{"compound": "Ti2SiGe", "space_group": "Pmma", "method": "WC", "electronic density of states near the Fermi level (within about 0.2 eV) [states/eV per atom]": 0.495}